Q: What does PBEsol give for InAg [No. 194]?
A: The resistivity–mean free path product in the basal plane is 8.500 10⁻¹⁶ Ω m² and the c-axis resistivity scaling figure of merit (ρ0λ) is 9.657 10⁻¹⁶ Ω m².

Task: estimate the PBEsol result for BaLi2Na2P2 [No. 166].
Answer: B0 36 GPa